O-site vacancy in a low-density amorphous InGaZnO4 model (5.24 g/cm³), 168-atom sample no. 7, Fermi level at the conduction band minimum, against ½O2; HISS (remark: a learned potential made the glass; not checked against measurements; corrected for the glass's own relaxation; a lower path may be missing); lowest formation energy plus long-range migration barrier (charge +2) 4.74 eV